Computed values

At the r2SCAN+rVV10 level, AuRbGeSe3 (C2/m) shows a hole effective mass along [010] of 0.54 m₀, an effective hole mass along a direction 9° from the a axis of 1.1 m₀ and a hole mass 9° off the ab-plane normal of 3.5 m₀.